DFT results

We ran PBEsol ΔSCF on r2SCAN+rVV10 geometries on a C atom (in C5HF6O2; bonded to H and 2 C) of reacted hexafluoroacetylacetone (enol) (split into C5HF6O2 (on Sn) and H (on O)) on clean rutile SnO2(110) surface (at a coverage of 0.78/nm²) (remark: not checked against measurements; other products may be lower) and found that its core-level C 1s binding-energy shift (relative to C bonded to H and 2 C in gaseous Hhfac) is -1.22 eV.
We ran RPBE//rev-vdW-DF2 on the reaction HfCp(NH)Cl* → HfCpCl* + NH* on Hf/N-terminated HfN(100) (remark: this method puts whole depositions too far uphill) and found that its reaction energy (each species adsorbed separately) is 1.38 eV.